Task: estimate the DFT (r2SCAN) result for CaMg5P4 [P-3m1].
Answer: first-order pressure coefficient of the electronic gap -26.5 meV/GPa, computed slope of Eg versus the natural logarithm of volume 1.67 eV and hydrostatic bulk modulus 63.0 GPa

Q: What does r2SCAN+U give for CuNi9O10 [P-1]?
A: The first-order pressure coefficient of the electronic gap is -4.9 meV/GPa, the computed slope of Eg versus the natural logarithm of volume is 1.03 eV, the log-log slope of magnetic moment versus volume is 0.15 and the hydrostatic bulk modulus is 208 GPa.

Q: What does r2SCAN+rVV10 give for KBaPSe4 [Pnma]?
A: The first-order pressure coefficient of the electronic gap is -187 meV/GPa, the computed slope of Eg versus the natural logarithm of volume is 3.46 eV, the computed volume deformation potential of the minimum direct band gap is 3.49 eV and the hydrostatic bulk modulus is 18.6 GPa.

Q: What does r2SCAN+U give for CoGaRhO4 [P4122]?
A: The first-order pressure coefficient of the electronic gap is 6.5 meV/GPa, the computed slope of Eg versus the natural logarithm of volume is -1.29 eV, the computed volume deformation potential of the minimum direct band gap is -1.75 eV, the log-log slope of magnetic moment versus volume is 0.06 and the hydrostatic bulk modulus is 198 GPa.

Task: estimate the r2SCAN+U result for NiCoFeO4 [Imma].
Answer: first-order pressure coefficient of the electronic gap -5.2 meV/GPa, computed slope of Eg versus the natural logarithm of volume 1.04 eV, computed volume deformation potential of the minimum direct band gap 0.17 eV, log-log slope of magnetic moment versus volume 1.01 and hydrostatic bulk modulus 200 GPa

Q: What does DFT (r2SCAN) give for La4Al6O15 [C2/c]?
A: The first-order pressure coefficient of the electronic gap is 60.4 meV/GPa, the computed slope of Eg versus the natural logarithm of volume is -5.03 eV, the computed volume deformation potential of the minimum direct band gap is -4.24 eV and the hydrostatic bulk modulus is 83.3 GPa.

Q: What does r2SCAN+U give for Fe(TeO3)F [P21/c]?
A: The first-order pressure coefficient of the electronic gap is -15.0 meV/GPa, the computed slope of Eg versus the natural logarithm of volume is 0.94 eV, the computed volume deformation potential of the minimum direct band gap is 0.90 eV, the log-log slope of magnetic moment versus volume is 0.04 and the hydrostatic bulk modulus is 62.5 GPa.

Task: estimate the r2SCAN+rVV10 result for CaY2Te4 [P2/m].
Answer: first-order pressure coefficient of the electronic gap -79.8 meV/GPa, computed slope of Eg versus the natural logarithm of volume 2.90 eV, computed volume deformation potential of the minimum direct band gap 2.90 eV and hydrostatic bulk modulus 36.4 GPa